First-principles data

[DFT (r2SCAN)] AuNpN [#129]: N 2p electron count per atom (filled states) = 3.6, mean energy of the filled nitrogen 2p states measured from the Fermi level = -3.58 eV